{"compound": "gas-phase reaction of MoO2F2 with (CH3)3CNH2 giving MoO2((CH3)3CNH)F and HF", "method": "ωB97M-V//ωB97X-D3(BJ)", "remark": "this method missed its lab check on activation energies; the saddle lies below the separated products", "singlet TS enthalpy relative to isolated reactants (T = 298 K) [kJ/mol]": 19.3}